Computed values

Task: estimate the r²SCAN result for V2Mn5Co2Al3 (116) [I-4m2, No. 119].
Answer: electron work function 4.65 eV

Task: estimate the r2SCAN+rVV10 result for the (137) surface of PtTe8 [Fmmm].
Answer: electron work function 4.62 eV

Q: What does r²SCAN give for CrB2 (10-12) [P63/mmc, No. 194]?
A: The electron work function is 4.58 eV.
When CrB2 (P6/mmm) is measured, the work function is 3.36 eV (thermionic constant term, thermionic emission).

Task: estimate the PBEsol result for AgCu4CdSn2Te4Se4 (101) [P-42m, No. 111].
Answer: electron work function 4.96 eV